First-principles data

| Compound | System | Functional | Remark | Log10 of the rate constant in cm³ molecule⁻¹ s⁻¹ (100 °C, high-pressure limit) | Log10 of the rate constant in cm³ molecule⁻¹ s⁻¹ (200 °C, high-pressure limit) | Log10 of the rate constant in cm³ molecule⁻¹ s⁻¹ (300 °C, high-pressure limit) | Log10 of the rate constant in cm³ molecule⁻¹ s⁻¹ (400 °C, high-pressure limit) |
|---|---|---|---|---|---|---|---|
| gas-phase reaction MoH2Cp2 + Si(NH2)(OSiH3)3 → MoH(NHSi(OSiH3)3)Cp2 + H2 | second reactant: a molecular model of an amino group on oxide; surface modeled: silicon oxynitride | transition-state theory with Eckart tunneling on PBE0-D3(BJ)//ωB97X-D3(BJ) | not checked against measurements | -47.8 | -41.4 | -37.2 | -34.2 |
| insertion channel of the gas-phase SiHCl + SiCl(CH₃)₃ reaction leading to CH₃SiHClSiCl(CH₃)CH₃ | - | transition-state theory with Eckart tunneling on ωB97M-V//ωB97X-D3(BJ) | this method missed its lab check on rates; may be far slower at low pressure | -25.1 | -22.9 | -21.5 | -20.5 |
| insertion channel of the gas-phase SiHCl + SiH₂I₂ reaction leading to SiH₂ClSiHI₂ | - | transition-state theory with Eckart tunneling on PW6B95-D3(BJ)//ωB97X-D3(BJ) | the same calculation in ωB97M-V missed its lab check on rates; may be far slower at low pressure | -12.4 | -12.9 | -13.1 | -13.3 |
| the gas-phase ligand exchange SiHCl3 + In(CH3)3 → SiCl3CH3 + InH(CH3)2 | - | transition-state theory with Eckart tunneling on PBE0-D3(BJ)//ωB97X-D3(BJ) | not checked against measurements | -27.4 | -25.0 | -23.3 | -22.2 |
| PtF₆ + SiH₂Cl₂ → PtClF₅ + SiH₂ClF (gas-phase ligand exchange) | - | transition-state theory with Eckart tunneling on ωB97M-V//ωB97X-D3(BJ) | not checked against measurements; in ωB97M-V at 300 °C it's limited by collisions, so only an upper bound; a lower saddle may exist; overstated, as the saddle lies below the reactants; strong spin-orbit coupling is left out | -9.6 | -9.5 | -9.5 | -9.5 |
| the gas-phase protolysis Pt(NH2)2F4 + NH3 → Pt(NH2)3F3 + HF | - | transition-state theory with Eckart tunneling on PBE0-D3(BJ)//ωB97X-D3(BJ) | the same calculation in ωB97M-V missed its lab check on rates; spin-contaminated; a species has a lower, rearranged form; part of the path wasn't followed, so the barrier may be higher | -24.4 | -22.3 | -21.0 | -20.0 |
| the gas-phase protolysis MgCp2 + HCOOH → Mg(HCOO)Cp + CpH | - | transition-state theory with Eckart tunneling on PBE0-D3(BJ)//ωB97X-D3(BJ) | the same calculation in ωB97M-V missed its lab check on rates; overstated, as the saddle lies below the reactants | -10.4 | -11.2 | -11.7 | -12.0 |
| SiH(CH₂CH₃)₂(CH₃) + Zn(C₂H₅)₂ → SiH(CH₂CH₃)₃ + Zn(C₂H₅)(CH₃) (gas-phase ligand exchange) | - | transition-state theory with Eckart tunneling on r²SCAN-D4//ωB97X-D3(BJ) | not checked against measurements | -41.2 | -36.1 | -32.7 | -30.3 |